Computed values

Formula & Case & Theory & Remark & Mean reaction energy per molecule [eV] & Reaction energy of putting back the most weakly held molecule [eV] \\
\hline
amorphous SiO2 with 4.1 OH per nm² & full inhibitor layer of butyltrihydroxysilane (bound by Si(nBu)(OH)3 + H* → SiC4H11O2* + H2O), 1.45 nm² cell, 2.8 molecules per nm² & ωB97M-V//r2SCAN+rVV10 & r2SCAN+rVV10 missed its lab check on layers' densities and losses; one patch of a glass that a learned potential made; the slab has a lower form & -0.89 & -0.98 \\